OH⁻-mediated Si–N bond breaking in the Si(OH)3-NH2 cluster model of silicon nitride in water, no further explicit waters, etchant at 1 mol/L, associative path by r2SCAN-D4/SMD//B3LYP-D4 (remark: this method missed its lab check; the change with temperature is unreliable; with so few waters the separated reactants lie too high, so the etchant seems too reactive; ωB97M-V's Si-N barriers are far below those from measured etch rates) -> base-10 logarithm of the per-bond Eyring rate in s⁻¹ at 80 °C and an etchant concentration of 1 mol L⁻¹ 0.3
I2* -> 2 I* on Si-terminated CoSi2(111) by RPBE//rev-vdW-DF2 (remark: not checked against measurements) -> ΔrE for separately adsorbed species -1.39 eV